{"compound": "Ga6Se5Te", "space_group": "Cm, #8", "system": "2D form, thickness of 2 layers", "method": "HSE06@PBE", "theoretical E_g (direct) [eV]": 2.159}
{"compound": "YSc2N3", "space_group": "Immm", "method": "DFT-r2SCAN", "theoretical E_g (direct) [eV]": 0.931}